Computed values

| Compound | Case | Theory | Remark | Integrated IR absorption intensity per cell, polarised along the surface normal [km/mol] |
|---|---|---|---|---|
| α-cristobalite SiO2(101) slab bearing 4.9 single silanols (≡Si-OH) per square nanometer of surface | band of the rock of CH3 bonded to C (mixed with the Si-O stretch of O bonded to Mo and Si; Mo-O stretch of O bonded to Mo and Si; the lower in wavenumber of 2 such; one mode per cell) at the reacting site after the step O-MoCl4* + AlEt3 → O-MoEtCl3* + AlEt2Cl (earlier: MoCl5 binds at O-H and loses Cl as HCl), simulation cell of 1.6 nm² | r²SCAN+rVV10 | not checked against measurements; the product may have lower forms | 210 |